First-principles data

r2SCAN+U gives F6NiPt [R-3, No. 148] a gravimetric heat capacity at constant volume (298 K) of 0.437 kJ/(kg K).

DFT (r2SCAN) predicts that AlLa3MnS7 [P63, No. 173] has a gravimetric heat capacity at constant volume (298 K) of 0.378 kJ/(kg K).

r2SCAN+U gives CoO9Sr3Ti2 [P-3m1, No. 164] a gravimetric heat capacity at constant volume (298 K) of 0.531 kJ/(kg K).

r2SCAN+rVV10 gives As3In5S3 [Pmm2, No. 25] a gravimetric heat capacity at constant volume (298 K) of 0.287 kJ/(kg K).

DFT (r2SCAN) predicts that BiTiSbO6 [P-31c] has a gravimetric heat capacity at constant volume (298 K) of 0.361 kJ/(kg K).

DFT (r2SCAN) gives O6TaTlW [Ima2, No. 46] a gravimetric heat capacity at constant volume (298 K) of 0.260 kJ/(kg K).

r2SCAN+rVV10 gives GePtSe4 [C2/m, No. 12] a gravimetric heat capacity at constant volume (298 K) of 0.242 kJ/(kg K).

DFT (r2SCAN) gives AgAuF6 [P312, No. 149] a gravimetric heat capacity at constant volume (298 K) of 0.409 kJ/(kg K).

r2SCAN+U gives Ca3CoO6Zn [C2/c, No. 15] a gravimetric heat capacity at constant volume (298 K) of 0.643 kJ/(kg K).

r2SCAN+rVV10 gives Sr2ZnSbP [P21/m] a gravimetric heat capacity at constant volume (298 K) of 0.302 kJ/(kg K).

DFT (r2SCAN) predicts that Ba3O9PdSn2 [P-3m1, No. 164] has a gravimetric heat capacity at constant volume (298 K) of 0.348 kJ/(kg K).

r2SCAN+rVV10 predicts that YPS4 (yttrium thiophosphate) [P-1, No. 2] has a gravimetric heat capacity at constant volume (298 K) of 0.515 kJ/(kg K).

DFT (r2SCAN) gives BNaO8S2 [P2/c, No. 13] a gravimetric heat capacity at constant volume (298 K) of 0.787 kJ/(kg K).

DFT (r2SCAN) predicts that Ca3MgO4 [Cmmm, No. 65] has a gravimetric heat capacity at constant volume (298 K) of 0.790 kJ/(kg K).

r2SCAN+rVV10 predicts that AuK3Se2 [R-3c, No. 167] has a gravimetric heat capacity at constant volume (298 K) of 0.308 kJ/(kg K).

DFT (r2SCAN) gives CsIO3 (caesium iodate) [R3m, No. 160] a gravimetric heat capacity at constant volume (298 K) of 0.334 kJ/(kg K).

DFT (r2SCAN) gives CaTaF7 (calcium heptafluorotantalate) [P21/m, No. 11] a gravimetric heat capacity at constant volume (298 K) of 0.519 kJ/(kg K).

DFT (r2SCAN) gives Bi4Ti3O12 [Cc] a gravimetric heat capacity at constant volume (298 K) of 0.324 kJ/(kg K).

r2SCAN+U gives MnO3Zn2 [Cc, No. 9] a gravimetric heat capacity at constant volume (298 K) of 0.516 kJ/(kg K).

DFT (r2SCAN) predicts that ZrGeO4 (zirconium orthogermanate) [I41/a, No. 88] has a gravimetric heat capacity at constant volume (298 K) of 0.468 kJ/(kg K).

r2SCAN+rVV10 gives AsO4P [Pnma, No. 62] a gravimetric heat capacity at constant volume (298 K) of 0.575 kJ/(kg K).

DFT (r2SCAN) predicts that ordered Mg0.25Zn0.75O [Pmn21, No. 31] has a gravimetric heat capacity at constant volume (298 K) of 0.547 kJ/(kg K).

DFT (r2SCAN) gives AsCdGeP [I212121, No. 24] a gravimetric heat capacity at constant volume (298 K) of 0.315 kJ/(kg K).

r2SCAN+U gives F4MnRb [P21/c, No. 14] a gravimetric heat capacity at constant volume (298 K) of 0.595 kJ/(kg K).